NaOsBr6 [C2/c, monoclinic]
functional: r²SCAN+rVV10 shifted to the HSE06 gap
calculated onset–gap separation (E_onset − E_gap): 0.10 eV
lowest photon energy with direct absorption coefficient α_dir ≥ 10 μm⁻¹: 1.71 eV
direct absorption coefficient at 589 nm: 35 per μm
maximum theoretical PV efficiency for a 0.5-micrometer-thick absorber (direct absorption only): 29.5 %

TiCo4Ga [F-43m, cubic]
functional: DFT-r2SCAN
interband imaginary permittivity ε″ at 3 eV: 19
interband imaginary permittivity ε″ at 5 eV: 8.5